r²SCAN predicts that Cd<sub>2</sub>Zn<sub>2</sub>Te<sub>3</sub>Se (C2) has a crystal density of 5.64 g/cm3, an energy relative to competing phases of 25 meV/atom and a cohesive energy E<sub>c</sub> of 2.42 eV atom⁻¹.
r²SCAN predicts that Dy<sub>5</sub>Bi<sub>4</sub>Te (I4/m) has a crystal density of 9.57 g/cm3, an energy relative to competing phases of 0 meV/atom and a density of states at the Fermi energy of 0.23 per eV per atom.